Simulation summary

With harmonic transition-state theory on optB88-vdW//rev-vdW-DF2, we obtain for the elementary step CH$_3$CH$_2$I* → CH$_2$CH$_2$I* + H* over Mo(110) in the presence of 1.7 adsorbed PhEt molecules per nm² (1.75 nm² cell, PhEt: ethylbenzene) (remark: the same calculation in rev-vdW-DF2 missed its lab check on clean surfaces' barriers; the layer rearranges into a higher form than its reference, and a lower one may exist; the search may have missed a lower arrangement of the layer; any barrier to entering the layer is left out; the saddle is mainly another motion than the bond's breaking; may be too fast, as any rise to the separated fragments isn't counted; a reactant or product has no intact minimum; further bonds break past the saddle) a log10 of the reaction probability per collision from the gas (300 °C, if the layer doesn't block it) of 0.0.
Calculations on an O atom (neighbours Ga at 1.81 Å (which has 4 O), Zn at 2.03 Å (4 O), In at 2.12 Å (6 O)) in amorphous multicomponent oxide with In, Ga and Zn cations in a mole ratio of 1:4:1 (defect-free, melt-quenched sample 6, broadened by 1 eV, energy scale aligned to the experimental peak of ZnO) with r²SCAN with a full core hole (remark: such values missed their lab check; a learned potential made the glass) yield an onset of the O K-edge absorption (where the cross-section reaches 0.25 Mb) of 531.90 eV, a centroid of the O K-edge absorption (over 528 to 548 eV) of 538.43 eV, a peak energy of the O K-edge absorption (1st of 2 peaks) of 533.5 eV and a peak energy of the O K-edge absorption (2nd of 2 peaks) of 538.0 eV.
Calculations on the sublimation 1/2 In2(C5H10N)2(Me)4(s) → InC7H16N(g) (C5H10N has SMILES [NH-]C1CCCC1) (molecular crystal, space group P21, hypothetical packing copied from the Al analogue) with r²SCAN+rVV10//rev-vdW-DF2 (remark: the same calculation in rev-vdW-DF2 missed its lab check on differences between like compounds; the real compound may be bridged, and far less volatile) yield a static sublimation energy (no vibrations) of 178.6 kJ/mol and a sublimation enthalpy at 298 K of 172.1 kJ/mol.
Calculations on a Si dopant on an As site neighboring a N dopant on an As site (SiAs–NAs) in ZB gallium arsenide (charge -1, Cs symmetry, local vibrational mode: the 2nd highest of 6) with r2SCAN meta-GGA yield a share of the mode's kinetic energy (on the defect's N) of 0.94 and an angle of the motion from a ⟨110⟩ direction (for the defect's N) of 0 degrees.
With r²SCAN on HSE06 geometries, we obtain for a Si-on-C antisite neighboring a Mg dopant on a Si site (SiC–MgSi) in 4H-silicon carbide [P6$_3$mc, hexagonal] (4H polytype, charge +1, spin 1/2, on the hexagonal site of Si and the quasi-cubic site of C, about Cs symmetry, nucleus: Mg with 6 C at 1.97 to 2.59 Å and 5 Si at 2.32 to 2.54 Å, part of the defect, 2.46 Å from the atom with the most spin) (remark: this charge is never the stable one) a quadrupole coupling eQVzz/h of ²⁵Mg of -10.3 MHz and a net spin on the atom (in its Voronoi cell) of 0.004 electrons.
Calculations on the reaction W(CH3)6(g) + 12 N2O(g) → W(s) + 6 CO2(g) + 9 H2(g) + 12 N2(g) with r²SCAN+rVV10//rev-vdW-DF2 (remark: this method missed its lab check, putting depositions too far uphill) yield an electronic reaction energy of -28.32 eV, a reaction free energy with each gas at 1 bar (200 °C) of -38.96 eV, a reaction free energy with each gas at 1 bar (300 °C) of -40.76 eV and a reaction free energy with each gas at 1 bar (400 °C) of -42.60 eV.
With HSE06 hybrid DFT, we obtain for an Y dopant on a Hf site neighboring a W dopant on a Hf site (YHf–WHf) in ordered Hf$_{0.5}$Zr$_{0.5}$O$_2$ [Pc, monoclinic] (polar orthorhombic phase, Hf and Zr in alternate (001) planes, charge 0, spin 1/2, about C1 symmetry, nucleus: O with 1 W at 1.89 Å, 1 Zr at 2.21 Å and 1 Y at 2.35 Å, 1.89 Å from the atom with the most spin) an isotropic ¹⁷O hyperfine coupling a of -0.95 MHz, an axial ¹⁷O hyperfine coupling b (A∥ = a + 2b) of -11.4 MHz, a quadrupole coupling eQVzz/h of ¹⁷O of 3.87 MHz, a field-gradient asymmetry η of 0.35, a net spin on the atom (in its Voronoi cell) of 0.068 electrons and a net p spin on the atom (in its PAW sphere) of 0.033 electrons.
Calculations on the aqueous cleavage of the Ga-N bond of GaCl2(H2O)-NHGa(OH)2(H2O) (a cluster model of GaN) by F⁻ (3 further explicit waters, etchant at 1 mol/L, a path on which the metal first binds the new group) with LC-ωPBE-D3(BJ)/SMD//B3LYP-D4 (remark: this method missed its lab check; the metal has fewer neighbors than in many solids, so may react far more easily than its film; the metal may hold too few waters; ωB97M-V's barriers on metals are below measured ones; forms with a further bridge, which can be much lower, were left out) yield a Gibbs energy barrier at 25 °C (largest rise from the reactants or any minimum reached first) of 60.9 kJ/mol and a log10 of the Eyring rate per bond in s⁻¹ (25 °C, 1 mol/L of etchant) of 2.1.
With r²SCAN+rVV10, we obtain for the reaction In-O + HCl → In-Cl + H-O of one molecule with one In-O bond in non-crystalline In$_2$O$_3$ (for one 2.27 Å bond chosen as representative, with 5 O around the In under attack and 4 In around the leaving O, at 89°, 92° and 115° to the bond) (remark: this method missed its lab check on reaction energies; a learned potential made the glass; other bonds change too; the search is unsure in glasses with a metal; the molecule falls apart with no barrier) a free energy of reaction (each gas at 1 bar, 25 °C) of 1.62 eV, a free energy of reaction (each gas at 1 bar, 400 °C) of 2.23 eV and a free energy of reaction (each gas at 1 bar, 900 °C) of 3.03 eV.
With r²SCAN + T-matrix and Boltzmann transport, we obtain for a Gd dopant on an In site (GdIn) in ZB indium arsenide (charge-neutral) (remark: this method missed its lab check; the host's gap nearly or wholly closes in this functional) a lattice thermal conductivity at 300 K (1e17 defects/cm³) of 24.1 W/(m K), a lattice thermal conductivity at 300 K (1e18 defects/cm³) of 23.6 W/(m K), a lattice thermal conductivity at 300 K (1e19 defects/cm³) of 20.1 W/(m K), a lattice thermal conductivity at 300 K (1e20 defects/cm³) of 12.5 W/(m K) and a lattice thermal conductivity at 300 K (1e21 defects/cm³) of 6.16 W/(m K).
With ωB97X-D3(BJ), we obtain for gaseous CoCp(py)⁻ (doublet, anion of: (cyclopentadienyl)(pyridine)cobalt) a Hirshfeld charge on the Co atom of 0.08 e, a Hirshfeld charge on the cyclopentadienyl ligand of -0.50 e, a Hirshfeld charge on the pyridine ligand of -0.58 e, a Hirshfeld spin population on the Co atom of 1.80, a Hirshfeld spin population on the cyclopentadienyl ligand of 0.07 and a Hirshfeld spin population on the pyridine ligand of -0.88.
With optB88-vdW//rev-vdW-DF2, we obtain for atomic I on Cp-precovered Ru(0001) (1.9 Cp/nm²) (supercell area of 1.59 nm²) (remark: the same calculation in rev-vdW-DF2 missed its lab check on clean surfaces) an adsorption energy (negative if bound) of -3.47 eV.
With DD-PBE0 on HSE06 geometries, we obtain for Pd on Si's site in β-Si3N4 [P63/m] (charge +1, spin 1/2, about Cs symmetry) a net spin on all the N atoms of 0.63 electrons, a net spin on all the Pd atoms of 0.34 electrons and a net spin on all the Si atoms of 0.03 electrons.
With HSE06 + transition-state theory with r²SCAN prefactors, we obtain for V_O in a-In-Ga-Zn-O (In:Ga:Zn = 1:3:6) (154-atom supercell, sample 7) (remark: a learned potential made the glass; not checked against measurements; corrected for the glass's own relaxation) a log10 of the defect's diffusivity in cm²/s (at 100 °C, Fermi level at the conduction band minimum, with trapping at charge 0) of -33.0.
With ωB97X-D3(BJ), we obtain for the transition state of the gas-phase ligand exchange ZrF4 + SiH2I2 → ZrF3I + SiH2FI (singlet path) a Si-F distance (forming bond) of 1.79 Å and a Si-F Mayer bond order (forming bond) of 0.60.
Calculations on a Ru dopant on a Zr site (RuZr) in monoclinic zirconia [P2$_1$/c, monoclinic] (charge 0, spin 1, about C1 symmetry, nucleus: O with 1 Ru at 2.06 Å and 3 Zr at 2.18 to 2.31 Å, 2.06 Å from the atom with the most spin) with DD-PBE0 on HSE06 geometries yield an isotropic ¹⁷O hyperfine coupling a of -5.44 MHz, an axial ¹⁷O hyperfine coupling b (A∥ = a + 2b) of 3.53 MHz, a quadrupole coupling eQVzz/h of ¹⁷O of -2.71 MHz and a net spin on the atom (in its Voronoi cell) of 0.076 electrons.
Calculations on the decomposition of chemisorbed or physisorbed Hf(NH)Cl$_2$ to surface-bound HfNCl$_2$ and H on Hf/N-terminated HfN(100) with r²SCAN+rVV10//rev-vdW-DF2 (remark: this method puts whole depositions too far uphill) yield a reaction energy (each species adsorbed separately) of -0.06 eV.
With G0W0@ωB97X-D3(BJ)//ωB97X-D3(BJ), we obtain for gaseous Ta(NtBu)(NH2)2 (name: diamido(tert-butylimido)tantalum) (remark: not checked against measurements) a binding energy of occupied level 19 (counted from the highest, with levels of like energy grouped) of 26.1 eV.
Calculations on a Fe dopant on a Ga site neighboring a Ca dopant on a Ga site (FeGa–CaGa) in wurtzite gallium nitride [P6$_3$mc, hexagonal] (charge 0, spin 2, about Cs symmetry, nucleus: Ga with 4 N at 1.93 to 1.98 Å, 3.13 Å from the atom with the most spin, mean of 2 alike) with HSE06 hybrid DFT (remark: the isotropic part lacks core polarization) yield a principal ⁶⁹Ga hyperfine value (smallest in size) of 9.47 MHz, a principal ⁶⁹Ga hyperfine value (middle in size) of 10.0 MHz and a principal ⁶⁹Ga hyperfine value (largest in size) of 11.9 MHz.
Calculations on Fe substituting for In near the a-HfO$_2$/a-In$_3$GaZn$_2$O$_8$ interface (distance to interface 2 = 0.7 Å, in a-In$_3$GaZn$_2$O$_8$, O coordination number 6) with r2SCAN meta-GGA (remark: one site in one model; one charge is only metastable; the glass itself may hold the carrier) yield a transition level above valence band of amorphous In3GaZn2O8 (0/-1) of 2.14 eV.
Calculations on an O atom (bonded to 1 In, 1 Ga and 1 Zn; 3.18 Å from the defect) at an O vacancy holding two H (charge 0; as two H on metals; the missing O was bonded to 3 In and 1 Ga; nearest metals Ga at 1.9 Å, In at 2.3 Å, In at 2.4 Å, In at 2.8 Å and Zn at 3.3 Å) in low-density non-crystalline InGaZnO$_4$ (mass density 5.53 g/cm³) with LAK on r²SCAN geometries (remark: such values missed their lab check; a learned potential made the glass; includes a lasting rearrangement of the glass) yield a quadrupole coupling C_Q of ¹⁷O of 3.74 MHz.
With r2SCAN meta-GGA, we obtain for a Zn atom (bonded to 4 O at 1.91 to 2.01 Å) in a-GaZnO (Ga:Zn = 1:5) (no defects, quench #6) (remark: such values missed their lab check; a learned potential made the glass) a quadrupole coupling C_Q of ⁶⁷Zn of 10.8 MHz and a field-gradient asymmetry η of 0.50.
Calculations on an unsupported 6-cation-layer HfO$_2$ (101) slab cleaved from the tetragonal P42/nmc phase (indexed on a 3.6 × 3.6 × 5.2 Å cell, with 2 H2O taken up on each face, doped with 1 Al for Hf and 1 interstitial H per 45 Å² cell, dopants in the outermost cation layer at the face with the lower vacuum level before doping) with PBEsol on r²SCAN+rVV10 geometries (remark: not checked against measurements; the doped film is only metastable) yield a solution energy (taking up corundum and H2O and giving off monoclinic HfO2) of -0.371 eV per Al.
Calculations on the band of the bend of OH bonded to Si (mixed with the Si-O stretch of OH bonded to Si; the higher in wavenumber of 2 such; one mode per cell) at the reacting site before the step O-HfCl3* + HCOOH → O-HfCl2(O2CH)* + HCl (earlier: HfCl4 binds at O-H and loses Cl as HCl) on alpha-cristobalite SiO$_2$ (101) surface carrying 4.9 × 10¹⁴ single silanols/cm² (1.6 nm² surface cell) with DFT (PBEsol) (remark: such values missed their lab check in r2SCAN+rVV10) yield a harmonic wavenumber of 906 cm-1.
Calculations on one impact of a neutral 50 eV Ar atom on (100) face of TiN with no adsorbed species (normal incidence, impact line 1.08 Å from a top N atom and 1.12 Å from a Ti atom 0.2 Å below the top, slab at 0 K) with r2SCAN meta-GGA (remark: not checked against measurements; one trajectory, not a mean) yield a lasting energy change (of the relaxed slab and whatever left it, at rest, over the untouched slab and the free projectile) of 4.74 eV.
With PBEsol ΔSCF on HSE06 geometries, we obtain for an O atom (bonded to 1 Si at 1.64 Å, 1 Zr at 2.18 Å and 1 Hf at 2.27 Å; 2.9 Å from the defect's centre; 0.1 Å into the orthorhombic Hf0.5Zr0.5O2 from the interface) at an O vacancy with added Cl (charge -1; 0.1 Å into the amorphous SiO2 from the interface) in a stack of orthorhombic Hf0.5Zr0.5O2(100) on amorphous SiO2 (remark: atoms' shifts narrowly missed their lab check; one small model of the interface; the alloy is an ordered stand-in; includes a wider rearrangement of the stack; atoms move off their sites) a core-level O 1s binding-energy shift (relative to the same atom without the defect) of -2.07 eV, an initial-state part of the O 1s shift (relative to the same atom without the defect) of -1.68 eV and a final-state (screening) part of the O 1s shift (relative to the same atom without the defect) of -0.39 eV.
Calculations on an ordered monolayer of the carboxylic acid C11H5F17O2 (R-COOH → RCOO* + H*, R = 1H,1H,2H,2H-perfluorodecyl, H* on a surface anion) on bare (100)-oriented MgO surface (3.79 × 10¹⁴ molecules/cm², 2 per cell) with optB88-vdW on rev-vdW-DF2 geometries (remark: this kind of calculation missed its lab check; such changes were mostly too negative) yield a change in work function on coating (the step in the vacuum level, with no band bending) of 2.85 eV.
Calculations on a cluster of 5 Sn atoms on a WS$_2$ monolayer (adsorption only, no surface reaction) with r²SCAN+rVV10 (remark: this method missed its lab check) yield an energy of the heaped or upright form less the flat-lying form of -0.88 eV.
Calculations on an interstitial H atom (H$_{i}$) in niobium [Im-3m, cubic] (supercell, N$_{sites}$ = 108) with r2SCAN meta-GGA (remark: not checked against measurements) yield a site preference energy (by which it's more stable than H off-centre on a vacant Nb site, with any replaced atom going to the bulk) of 2.48 eV.
With r²SCAN+rVV10, we obtain for interstitial Ta in cristobalite-like GeSe2 [I-42d] (remark: this charge state isn't settled) a Bader charge of the Ta atom (defect charge +1) of 1.65 e.
Calculations on the 8-formula-unit perovskite BaTiO$_3$ cell containing 2 Er in place of Ti and 1 vacant O site (lowest-energy config. found, stress = 0, SG P1, pseudocubic a ≤ b ≤ c) with PBEsol on r²SCAN+rVV10 geometries (remark: this method missed its lab check) yield an optical permittivity along a of 5.14, an optical permittivity along b of 5.15 and an optical permittivity along c of 5.01.
With r²SCAN on r²SCAN+rVV10 geometries, we obtain for 2H-stacked WSe$_2$ (P63/mmc) in which rhenium substitutes for 2% of the tungsten atoms (impurity density 3.2×10²⁰ cm⁻³) (bulk, neutral dopants in a periodic supercell, pristine r2SCAN+rVV10 lattice constants, C2v site symmetry, SOC neglected) (remark: not checked against measurements; another form is close in energy, and other methods may prefer it) a shift of the valence band edge on doping (aligned at the host's cores) of -0.014 eV, a spectral weight kept by the valence band edge of 99 %, a share of the valence band edge on Re of 1.5 %, a spin splitting of the valence band edge (minority minus majority) of 0.016 eV, a shift of the conduction band edge on doping (aligned at the host's cores) of -0.002 eV and a spectral weight kept by the conduction band edge of 81 %.